DFT-PBEsol predicts that a (100) slab of Zn₂SiF₈ (C2/m, monoclinic) (d_slab = 8.7 Å) has a calculated energy gap of 4.1 eV.
HSE12s predicts that a (001) slab of WCr (P4/nmm, tetragonal) (d_slab = 12.0 Å) has a calculated energy gap of 0.0 eV.
In experiments on La2S3 (phase not stated), the band gap is 2.77 eV. HSEsol predicts that La₂S₃ (Fddd, orthorhombic) has a calculated energy gap of 3.0 eV.
revTPSS gives a (110) slab of Li₂SiO₃ (Cmc2₁, orthorhombic) (d_slab = 4.7 Å) a calculated energy gap of 4.1 eV.
DFT-HSE06 predicts that a (001) slab of ZrIr (Cmcm, orthorhombic) (d_slab = 6.5 Å) has a calculated energy gap of 0.0 eV.
MS-PBEl gives a (11-20) film of Ba4CaTe5 (about 10 Å thick ({110} on the underlying cubic axes), with Pb for the outermost Ba) a calculated energy gap of 0.9 eV.
DFT-PBEsol predicts that BaSb2Al2O7 (R32) has a calculated energy gap of 3.3 eV.
DFT-HSE06 gives a (101̄0) slab of Ti₆In₂O (P3̄m1, trigonal) (d_slab = 15.2 Å) a calculated energy gap of 0.0 eV.
SG4 predicts that a (010) slab of Sc₆Cu₅Zn (Cmmm, orthorhombic) (d_slab = 6.8 Å) has a calculated energy gap of 0.0 eV.
DFT-HSE06 gives a (112̄0) slab of Co₂NiSi₃ (t_film ≈ 8 Å, surface ∥ parent {110}_cubic, outermost Co → Mn) a calculated energy gap of 0.0 eV.
DFT (LDA) gives the (010) surface of HgZn3SSe3 (Cm) (4.0 Å film) a calculated energy gap of 2.1 eV.
HSE03 gives a (0001) slab of Cr₃N₂ (approximately 7 Å thick) a calculated energy gap of 0.0 eV.
HSEsol+SOC predicts that the (11-20) surface of CsPbTlBr6 (P312) (15.1 Å film) has a calculated energy gap of 2.3 eV.
DFT-PBEsol predicts that a (100) slab of Pd₂AuIn₂ (~11 Å thick, indexed on the ordered crystal's axes) has a calculated energy gap of 0.0 eV.
DFT-HSE06 predicts that a (101̄0) slab of Cu₃Sn₂Bi (P6₃/mmc, hexagonal) (d_slab = 7.3 Å) has a calculated energy gap of 0.0 eV.
WC gives Cd2SnPbPAs3 (P1) a calculated energy gap of 0.0 eV.
HSE12s predicts that a (110) slab of V₂CoPd (P4/mmm, tetragonal) (d_slab = 7.4 Å) has a calculated energy gap of 0.0 eV.
DFT-HSE06 predicts that Na₅GaGe₂ (P2₁/m, monoclinic) has a calculated energy gap of 0.4 eV.
DFT-HSE06 predicts that Pb7Ge5O16 (Pm) has a calculated energy gap of 1.1 eV.
DFT-HSE06 predicts that a (110) slab of Sr₅MgIn₄ (P4/mmm, tetragonal) (d_slab = 11.4 Å) has a calculated energy gap of 0.0 eV.
WC predicts that RbMgBi (P4/nmm, tetragonal) has a calculated energy gap of 0.3 eV.
sX-LDA predicts that a (112̄0) slab of PbCd₂STe₂ (P3m1, trigonal) (d_slab = 7.0 Å) has a calculated energy gap of 1.9 eV.
DFT-HSE06 predicts that a (112̄0) slab of Ti₂Ru₄PtAl₃ (R3m, rhombohedral) (d_slab = 6.4 Å) has a calculated energy gap of 0.0 eV.
BEEF-vdW gives the (10-10) surface of ScIrSn (P-62m) (13.0 Å film) a calculated energy gap of 0.0 eV.
DFT-HSE06 predicts that a (101̄0) slab of NaIrS₂ (P3̄m1, trigonal) (d_slab = 6.3 Å) has a calculated energy gap of 1.1 eV.
DFT-PBEsol predicts that Ta4MoWCo10 (Fmmm) has a calculated energy gap of 0.0 eV.
HSE12s predicts that a (001) slab of TaPt₃Ni (C2/c, monoclinic) (d_slab = 8.9 Å) has a calculated energy gap of 0.0 eV.
SOGGA gives a (010) slab of CuGeNO (Pmc2₁, orthorhombic) (d_slab = 6.7 Å) a calculated energy gap of 0.7 eV.
HISS gives the (10-10) surface of beta-SrCN2 (R-3m) (3.4 Å film) a calculated energy gap of 2.6 eV.
HISS+SOC predicts that a 2D form of TlCl₂Br (Cm, monoclinic) (1-layer slab) has a calculated energy gap of 3.6 eV.
DFT-HSE06 gives Sc₄RuCu₂Ga (R3̄m, rhombohedral) a calculated energy gap of 0.0 eV.
DFT-PBEsol gives a (010) slab of Hf₂NiP (P2₁/m, monoclinic) (d_slab = 3.6 Å) a calculated energy gap of 0.0 eV.